First-principles data

Q: What does LC-ωPBE give for BiITe (P3m1, #156) (geometry from r2SCAN plus rVV10 nonlocal correlation)?
A: The calculated band gap is 5.5 eV.
In experiments on it, the band gap is 0.38 eV.

Q: What does HSE06+D3 give for α-NiS (P63/mmc) (remark: D3 may have made this false; in its own antiferromagnetic order)?
A: The net moment is 0.0 μB per atom.

Q: What does LDA give for pseudobrookite MgO5Ti2?
A: The isotropic shear modulus is 78.0 GPa, the isotropic Young's modulus is 205 GPa, the isotropic Poisson's ratio is 0.315, the elastic constant C11 is 342 GPa, the elastic constant C12 is 166 GPa and the elastic constant C13 is 116 GPa.
Measurements on MgO5Ti2 (Cmcm) find a Young's modulus of 250 GPa (298 K).

Q: What does vdW-DF2 give for B6La (Pm-3m, #221)?
A: The calculated band gap is 0.0 eV.